First-principles data

intermetallic Fe5Co3 (Im-3m) by GGA-PBE -> D_calc 8.21 g/cm³, E_hull (compound itself excluded from the hull) -7 meV atom⁻¹, atomization energy per atom 5.02 eV/atom, density of states at the Fermi level 0.36 per eV per atom
Cu4FeGe2S7 (C2) by r2SCAN meta-GGA -> D_calc 4.40 g/cm³, E_hull (compound itself excluded from the hull) 0 meV atom⁻¹, atomization energy per atom 3.93 eV/atom [expt.: density = 4.35 g/cm³ (monoclinic, X-ray density)]
calcium lanthanum osmium oxide (Ca2LaOsO6) (Pc) by r2SCAN meta-GGA -> D_calc 6.29 g/cm³, atomization energy per atom 6.06 eV/atom
cesium rubidium calcium chloride (Cs2RbCaCl5) (Pmc2_1), NSP calculation by r2SCAN+rVV10 -> D_calc 2.89 g/cm³, atomization energy per atom 3.73 eV/atom